Simulation summary

r²SCAN+rVV10 gives the reaction WCl5 → WCl4* + Cl* on bare Co(0001) (0.84 nm² cell) (remark: this method missed its lab check on barriers; its electronic state is in doubt) a ΔE‡ (from the adsorbed state) of 0.14 eV.
r2SCAN predicts that Ru at the Σ5 (310)[001] symmetric tilt grain boundary in fcc Cu (1.24 solute atoms per nm²) (remark: this method missed its lab check) has an impurity segregation energy at its preferred segregation site, relative to its preferred site in bulk copper (negative if bound) of -0.28 eV.
r2SCAN gives the 13 O atoms (those within 4 Å of the defect) at interstitial H (charge -1; as H on metal; nearest metals Ga at 1.7 Å, In at 1.9 Å, Zn at 2.2 Å, Ga at 3.0 Å and In at 3.4 Å) in amorphous In-Ga-Zn-O (In:Ga:Zn = 3:1:2) (remark: not checked against measurements; a learned potential made the glass; the structure isn't a minimum in HSE06; usually not the lowest form at this charge; without the cell's charged background, about 0.2 eV higher per unit of positive charge) an average initial-state O 1s BE shift vs. the same atoms in the defect-free cell of -0.12 eV.
LDA gives monoclinic (P21/c) Hf0.5Zr0.5O2 (clamped to the polar phase's (001) plane at 0% biaxial strain, in its own lowest orientation, one quasi-random Hf16Zr16O64 cell) (remark: not checked against measurements) a mean strain-clamped static permittivity, electronic plus ionic of 18.4, a static permittivity normal to the film at fixed strain, with its long axis along the film's normal and its twofold axis in the film's plane of 15.2, a one third of the trace of the optical dielectric tensor of 5.17, a smallest principal value of εr^S (static) of 15.0, an ε2^S (static, ε1^S ≤ ε2^S ≤ ε3^S, principal values) of 19.5 and a maximum principal value of the clamped static dielectric tensor (constant strain) of 20.8.
r²SCAN ΔSCF on HSE06 geometries gives the mean line of the regular Si atoms inside the amorphous SiO2 on the channel's upper face in a stack of ZrO2/SiO2/Si(001) (remark: one small model of the interface; includes this model's interface dipole) a Si 2p CEBE (zero at EV of Si, scale calibrated to one measured line) of 103.08 eV.
HSE06 on r²SCAN geometries predicts that a metal with a share of the trapped electrons at an O vacancy holding one H (charge -1; with two electrons trapped on metals) in reduced-density amorphous InGaZnO4 (ρ = 4.75 g cm⁻³) (remark: such values missed their lab check, which had only other elements; a learned potential made the glass; some sites may ionize in a larger cell; some sites aren't minima in HSE06; some sites include a lasting rearrangement of the glass; most sites are probably less stable than at charge +1) has an average magnitude of C_Q = e²qQ/h for ¹¹⁵In over 26 sites where the species is In of 302 MHz, a lowest absolute value of C_Q(¹¹⁵In) across 26 sites occupied by indium of 119 MHz, a max abs(C_Q) for ¹¹⁵In over 26 sites where that atom is In of 464 MHz, a 1σ scatter of absolute ¹¹⁵In C_Q values over 26 sites occupied by In of 98 MHz, a mean absolute ¹¹⁵In NQCC (C_Q) for the 5 sites with 2 O in the first coordination shell of 375 MHz and a mean absolute ¹¹⁵In NQCC (C_Q) for the 9 sites with 3 O in the first coordination shell of 341 MHz.
RPBE//rev-vdW-DF2 predicts that the elementary step SiHCl3* → SiCl3* + H* at the Co/Si-terminated (100) surface of CoSi (remark: it probably has a faster way to split; an earlier saddle may be higher; further bonds break past the saddle) has an apparent activation barrier, referenced to the gas-phase reactant of 0.04 eV.
rev-vdW-DF2 gives an ordered monolayer of the phosphonic acid C11H23O3P (R-PO(OH)2 → RPO3H* + ½ H2, R = undec-10-enyl) on bare Mo(110) surface (4.09 molecules per nm², 2 per cell) (remark: not checked against measurements) a SAM formation energy per molecule vs the unfunctionalized surface and gas-phase precursor (negative if exothermic) of -3.55 eV, a reaction energy per unit area relative to the uncoated surface and gas-phase molecules (negative = favorable) of -14.5 eV/nm² and a work function Φ of the uncoated substrate of 4.83 eV.
r2SCAN predicts that an O atom (bonded to 1 In and 2 Ga; to 1 In and 3 Ga without the defect; 3.63 Å from the defect) at interstitial H (charge -1; as a hydroxyl; nearest metals Ga at 2.5 Å, In at 2.5 Å, Ga at 2.5 Å, Ga at 2.8 Å and In at 2.9 Å) in amorphous indium-gallium oxide (1:5 In:Ga) (remark: not checked against measurements; a learned potential made the glass; metals trap two of the electrons, and in HSE06 such forms are almost never as stable as charge +1; without the cell's charged background, about 0.2 eV higher per unit of positive charge; with the core hole its sign may differ) has a ΔEB(O 1s, initial state) with respect to the pristine-film O average of -0.01 eV and an initial-state chemical shift of the O 1s XPS binding energy from the same atom's defect-free value of -0.16 eV.
r2SCAN predicts that Cu on Al's site at the antiphase boundary on (110) in IrAl in Pm-3m (with a shift of 1/2[1-11], after sliding sideways from the ideal structure) has a Q_Bader(Cu), site nearest the fault plane of 0.20 e, a d_min(Cu–X) at the site nearest the fault plane, X = any neighboring atom of 2.581 Å, a Bader charge of Cu far from the fault of 0.29 e, a Cu nearest-neighbour distance far from the fault plane of 2.616 Å and a relaxation volume at a bulk-like site far from the fault plane of -1.9 Å3.
HSE06 predicts that interstitial H in monoclinic ZrO2 in P21/c (remark: a lower state may be missing) has a most positive thermodynamically stable charge state of 1 e and a q_min (lowest stable charge state) of -1 e.
TASK on r²SCAN geometries predicts that Si3Ge (P-4m2) with P on 2.08% of the Si sites (7.5×10²⁰ cm⁻³) (ordered alloy, periodic array of neutral dopants, site beside 4 Si, at the undoped r2SCAN lattice, site symmetry -42m, no spin-orbit coupling) (remark: not checked against measurements; another form is close in energy, and other methods may prefer it) has a Fermi-surface band velocity as a fraction of the undoped band's, corrected for folding by the dopant superlattice of 0.98, a retained spectral weight (unfolded band, Fermi surface) of 96 %, a P character of the band at the Fermi surface of 4.9 % and a Fermi-surface band character from the original atom on the dopant site, before substitution of 1.6 %.
HSE06 on r²SCAN+rVV10 geometries predicts that polar orthorhombic (Pca21) ZrO2 with Gd on 12.5% of the cation sites and Nb on 12.5% of the cation sites (stress-free, one quasi-random Zr24Gd4Nb4O64 cell, uniform polarization reversal through the tetragonal structure) (remark: not checked against measurements) has a switching barrier Eb of 15.5 meV per formula unit.
DD-PBE0 on HSE06 geometries predicts that As on Al's site in α-Al2O3 in R-3c (charge +1, spin 1/2, about C3 symmetry, nucleus: Al with 6 O at 1.83 to 2.02 Å, 2.73 Å from the atom with the most spin) (remark: this charge is never the stable one) has a ²⁷Al CQ of 4.77 MHz and a spin-up minus spin-down electron count in the atom's Voronoi cell of -0.001 electrons.
RPBE//rev-vdW-DF2 gives the CHC(O)O/Rh(111) adsorption system (remark: the same calculation in rev-vdW-DF2 missed its lab check) an E_f [CH4(g)/H2O(g)/H2(g) reference] of 4.16 eV.
r2SCAN gives the Si(Hf)–O(i) center in m-HfO2 (in its lowest form at each charge) (remark: not checked against measurements) a relaxation volume in charge state 0 of 6.7 Å3, a slope of the defect formation energy versus biaxial strain in the (001) plane (tensile positive) for charge state 0 of 24 meV/% and a dE_f/dε (uniaxial stress ∥ [100], tensile ε > 0, q = 0) of 16 meV/%.
CCSD(T)//ωB97X-D3(BJ) predicts that electron-impact cracking of HfOI gas to HfI⁺ + O + 2e⁻ (remark: not checked against measurements) has a thermochemical threshold at 0 K of 14.49 eV.
PBEsol + transition-state theory with r²SCAN vibrations gives V(Si) in ZrSi2 in #63 (remark: the same calculation in r2SCAN missed its lab check on diffusion in compounds) a lg D of the migrating defect in the [100] direction (a axis), D in cm² s⁻¹, 300 °C of -11.8.
PBEsol predicts that the coincidence interface of Ru(0001) with N-terminated wurtzite AlN(000-1) (matched at 4:3 surface cells, rotated by 30°, AlN strained by 0.5% and 0.5%) (remark: the same calculation in r2SCAN missed its lab check; an idealized interface) has a work of adhesion, Wad of 3.98 J/m^2.
DLPNO-CCSD(T)/CBS//B3LYP-D4 plus ωB97M-V/SMD solvation gives the aqueous cleavage of the Si-H bond of Si(BH3⁻)(SiH3)(OH)-H (a cluster model of silicon with boron) by OH⁻ (3 further explicit waters, etchant at 1 mol/L, associative path) (remark: this method missed its lab check; continuum solvation is poor at so high a charge) a complexation free energy at 25 °C (reactant complex minus separated reactants) of 20.3 kJ/mol, a first transition-state free energy referenced to the reactants at infinite separation (silicon–oxygen bond formation, 25 °C) of 74.8 kJ/mol, a ΔG of the first intermediate (adduct) vs. separated reactants at 25 °C of 70.6 kJ/mol, a Gibbs free energy of TS2 (Si–H bond cleavage) relative to the separated reactants at 25 °C of 85.5 kJ/mol, a Gibbs free energy change at 25 °C from the separated reactants to the second intermediate, with the bond broken and a new group bonded to the central atom of 41.1 kJ/mol and a free energy of the third activated complex (H transfer) relative to the sum of the individual reactant free energies at 25 °C of 47.6 kJ/mol.
B2GP-PLYP-D3(BJ)//ωB97X-D3(BJ) gives the gas-phase dissociative electron attachment e⁻ + InClI2 → InI2 + Cl⁻ (remark: not checked against measurements) a thermochemical threshold at 0 K of 0.02 eV.
r²SCAN on r²SCAN+rVV10 geometries predicts that one Ne atom in SiOCN glass (H atomic fraction 11%, model stoichiometry Si40O40N18C10H14) (at one cell's lowest site, centred 2.68 Å from the nearest atom of the undisturbed glass, closest contact Ne to H 2.70 Å) (remark: not checked against measurements; the glass is a bond-switching model) has a solution energy E_sol (gas-phase reference, negative = bound) of -0.06 eV.
PBEsol on HSE06 geometries predicts that the C(Si)–H(i) center in 4H-SiC (4H polytype, charge 0, spin 1/2, on the hexagonal site of Si, about Cs symmetry, nucleus: H with 1 C at 1.09 Å, part of the defect, 1.65 Å from the atom with the most spin) has an A_iso(¹H) of -11.7 MHz, an axial component b of the ¹H hyperfine tensor (with A∥ = a + 2b) of 18.9 MHz and a spin-up minus spin-down electron count in the atom's Voronoi cell of 0.050 electrons.
r2SCAN gives a Zn atom (bonded to 5 O; 3.88 Å from the defect) at interstitial H (charge -1; as H on metal; nearest metals Ga at 1.6 Å, Ga at 2.4 Å, Zn at 2.4 Å, Zn at 2.9 Å and In at 3.2 Å) in amorphous In-Ga-Zn-O (In:Ga:Zn = 5:1:6) (remark: such values missed their lab check; a learned potential made the glass; usually not the lowest form at this charge; the sign means little, as η is near 1) a C_Q (e²qQ/h) of ⁶⁷Zn of 26.3 MHz and an electric field gradient asymmetry parameter of 0.95.
ωB97M-V/SMD//B3LYP-D4 predicts that Ge(OH)3-Cl + H3O⁺(aq) (acid hydrolysis, Ge–Cl cleavage) (3 further explicit waters, etchant at 1 mol/L, associative path) (remark: this method missed its lab check; in ωB97M-V/SMD it lies below a neighboring minimum, so is no barrier from that side; probably too high, as the hydronium must stay beside the bond) has a TS2 free energy vs. free reactants (2 H transfers, 25 °C) of 69.3 kJ/mol.
ωB97X-D3(BJ) gives the gas-phase ligand exchange Mo(CH2CHCH2)Cp(CO)2 + AlCl3 → Mo(CH2CHCH2)Cl(CO)2 + AlCpCl2 a reaction entropy change ΔS at 298 K and a pressure of 1 bar of 40.3 J/(mol K) and a ZPE correction to ΔH_rxn of -3.3 kJ/mol.
r2SCAN predicts that a Ga atom (bonded to 5 O; 2.61 Å from the defect) at an O vacancy holding two H (charge 0; as two H on metals; the missing O was bonded to 2 Ga and 2 Zn; nearest metals Zn at 1.8 Å, Ga at 2.0 Å, Ga at 2.1 Å, Zn at 2.3 Å and Ga at 3.3 Å) in amorphous gallium-zinc oxide (5:1 Ga:Zn) (remark: such values missed their lab check; a learned potential made the glass) has a ⁷¹Ga quadrupolar coupling constant C_Q of 23.2 MHz and an electric field gradient asymmetry parameter of 0.63.
ωB97X-D3(BJ) predicts that gaseous RuO3⁺ (doublet, cation of: ruthenium trioxide) has a Hirshfeld charge on Ru of 1.24 e, a Hirshfeld partial charge on each oxygen atom of -0.08 e, a Ru Hirshfeld spin population of 0.61 and a Hirshfeld spin population per O atom of 0.13.
HISS gives Hg(Si) in quartz (SiO2) in #154 (net spin 0 μB at charge 0 and 1 μB at charge -1, in a metastable form at charge 0) (remark: this method missed its lab check) an E(0/-1) - E_VBM of 2.95 eV and an E_CBM - E(0/-1) of 6.02 eV.
ωB97M-V//ωB97X-D3(BJ) gives the gas-phase dissociative ionization e⁻ + Sr(C5Me5)2 → Sr(C5Me5) + C5Me5⁺ + 2 e⁻ (remark: not checked against measurements) a thermochemical threshold at 0 K of 10.30 eV.
rev-vdW-DF2 predicts that Zn_In defect in a free-standing InSe monolayer (remark: a lower bound, as the guest's own compounds aren't counted; not checked against measurements) has an E^f[D^0] at the In-rich limit, with hcp Zn as the Zn reservoir of 0.72 eV and an E^f[D^0] at the Se-rich limit, with hcp Zn as the Zn reservoir of -0.17 eV.
HSE06 gives Zr(i) in Si (in the lowest form on its migration path) (remark: the same calculation in r2SCAN missed its lab check) a relaxation volume of the defect with charge +1, electron chemical potential at the VBM of 15.7 Å3 and a defect relaxation volume in charge state +1 at EF = E_CBM of 12.8 Å3.